First-principles data

aqueous [Ru(C2H5O7P2)(OH)(H2O)3]⁻, octahedral, doublet, ligand bound by 2 phosphoryl O, protonated at alcohol O and phosphoryl O; ligand, in any protonation state: 1-hydroxyethane-1,1-diphosphonate / B3LYP-D4/C-PCM with no outer waters / shortest bond length from Ru to the ligand's phosphoryl O: 2.018 Å / longest bond length from Ru to the ligand's phosphoryl O: 2.108 Å / bond length from Ru to hydroxide: 1.945 Å / shortest bond length from Ru to water: 2.106 Å / longest bond length from Ru to water: 2.121 Å